Simulation summary

| compound | symmetry | method | result |
|---|---|---|---|
| CaYRhPt | #99 | DFT-r2SCAN | mean net atomic charge of Ca from Bader analysis 1.34 e; mean net atomic charge of Y from Bader analysis 1.67 e; mean net atomic charge of Rh from Bader analysis -1.46 e; mean net atomic charge of Pt from Bader analysis -1.55 e |
| La2YIn | #139 | DFT-r2SCAN | mean net atomic charge of La from Bader analysis 0.53 e; mean net atomic charge of Y from Bader analysis 0.75 e; mean net atomic charge of In from Bader analysis -1.82 e |
| MgIrGe | #189 | DFT-r2SCAN | mean net atomic charge of Mg from Bader analysis 1.65 e; mean net atomic charge of Ir from Bader analysis -1.28 e; mean net atomic charge of Ge from Bader analysis -0.36 e |
| YPtAs | #194 | DFT-r2SCAN | mean net atomic charge of Y from Bader analysis 1.85 e; mean net atomic charge of Pt from Bader analysis -1.19 e; mean net atomic charge of As from Bader analysis -0.66 e |
| Sr3CuMnO6 | C2/c | r2SCAN+U | mean net atomic charge of Sr from Bader analysis 1.59 e; mean net atomic charge of Cu from Bader analysis 1.07 e; mean net atomic charge of Mn from Bader analysis 1.95 e; mean net atomic charge of O from Bader analysis -1.30 e |
| C18H22NiO14 | #2 | r2SCAN+rVV10 | mean net atomic charge of Ni from Bader analysis 1.37 e; mean net atomic charge of H from Bader analysis 0.33 e; mean net atomic charge of C from Bader analysis 0.48 e; mean net atomic charge of O from Bader analysis -1.24 e |
| Sr2YPaP4 | #10 | r2SCAN+rVV10 | mean net atomic charge of Sr from Bader analysis 1.43 e; mean net atomic charge of Y from Bader analysis 1.87 e; mean net atomic charge of Pa from Bader analysis 2.02 e; mean net atomic charge of P from Bader analysis -1.69 e |
| Co2Pd6Cu | Fmmm | DFT-r2SCAN | mean net atomic charge of Co from Bader analysis 0.54 e; mean net atomic charge of Pd from Bader analysis -0.22 e; mean net atomic charge of Cu from Bader analysis 0.24 e |
| WRuRhIr | Pmmm | DFT-r2SCAN | mean net atomic charge of W from Bader analysis 1.15 e; mean net atomic charge of Ru from Bader analysis -0.11 e; mean net atomic charge of Rh from Bader analysis -0.34 e; mean net atomic charge of Ir from Bader analysis -0.70 e |
| HfTi4Bi4 | I4/m | DFT-r2SCAN | mean net atomic charge of Hf from Bader analysis 0.65 e; mean net atomic charge of Ti from Bader analysis 1.03 e; mean net atomic charge of Bi from Bader analysis -1.19 e |
| Pd2Au3Sn8 | #10 | DFT-r2SCAN | mean net atomic charge of Pd from Bader analysis -0.73 e; mean net atomic charge of Au from Bader analysis -0.90 e; mean net atomic charge of Sn from Bader analysis 0.52 e |
| MnPd2Au3 | #70 | DFT-r2SCAN | mean net atomic charge of Mn from Bader analysis 1.04 e; mean net atomic charge of Pd from Bader analysis -0.17 e; mean net atomic charge of Au from Bader analysis -0.23 e |
| Cs3I2F | Cmcm | r2SCAN+rVV10 | mean net atomic charge of Cs from Bader analysis 0.83 e; mean net atomic charge of I from Bader analysis -0.81 e; mean net atomic charge of F from Bader analysis -0.88 e |
| Na2Ag2NpS4 | #12 | DFT-r2SCAN | mean net atomic charge of Na from Bader analysis 0.87 e; mean net atomic charge of Ag from Bader analysis 0.31 e; mean net atomic charge of Np from Bader analysis 2.00 e; mean net atomic charge of S from Bader analysis -1.09 e |
| C2H5KN3O4PS | P-1 | r2SCAN+rVV10 | mean net atomic charge of S from Bader analysis -1.11 e |
| LiSi2BO6 | Ibam | DFT-r2SCAN | mean net atomic charge of Li from Bader analysis 0.91 e; mean net atomic charge of Si from Bader analysis 3.36 e; mean net atomic charge of B from Bader analysis 2.47 e; mean net atomic charge of O from Bader analysis -1.68 e |
| manganese selenate | #63 | r2SCAN+U | mean net atomic charge of Mn from Bader analysis 1.63 e; mean net atomic charge of Se from Bader analysis 2.99 e; mean net atomic charge of O from Bader analysis -1.16 e |
| Ruddlesden–Popper Cs2SnI2Cl2 | I4/mmm | r2SCAN+rVV10 | mean net atomic charge of Cs from Bader analysis 0.85 e; mean net atomic charge of Sn from Bader analysis 1.20 e; mean net atomic charge of I from Bader analysis -0.70 e; mean net atomic charge of Cl from Bader analysis -0.75 e |
| Y3CoGe2 | #62 | DFT-r2SCAN | mean net atomic charge of Y from Bader analysis 1.55 e; mean net atomic charge of Co from Bader analysis -0.93 e; mean net atomic charge of Ge from Bader analysis -1.86 e |
| CaSc2Pd2 | #127 | DFT-r2SCAN | mean net atomic charge of Ca from Bader analysis 1.18 e; mean net atomic charge of Sc from Bader analysis 1.48 e; mean net atomic charge of Pd from Bader analysis -2.07 e |
| Ti6CoGe2 | #189 | DFT-r2SCAN | mean net atomic charge of Ti from Bader analysis 1.02 e; mean net atomic charge of Co from Bader analysis -2.35 e; mean net atomic charge of Ge from Bader analysis -1.88 e |
| Mg3Pd3Ga2 | #63 | DFT-r2SCAN | mean net atomic charge of Mg from Bader analysis 1.58 e; mean net atomic charge of Pd from Bader analysis -1.54 e; mean net atomic charge of Ga from Bader analysis -0.06 e |
| MnFe2Co3Sn6 | #10 | DFT-r2SCAN | mean net atomic charge of Mn from Bader analysis 0.33 e; mean net atomic charge of Fe from Bader analysis 0.07 e; mean net atomic charge of Co from Bader analysis -0.26 e; mean net atomic charge of Sn from Bader analysis 0.05 e |
| V3Br7Cl | #156 | r2SCAN+U+rVV10 | mean net atomic charge of V from Bader analysis 1.55 e; mean net atomic charge of Br from Bader analysis -0.57 e; mean net atomic charge of Cl from Bader analysis -0.68 e |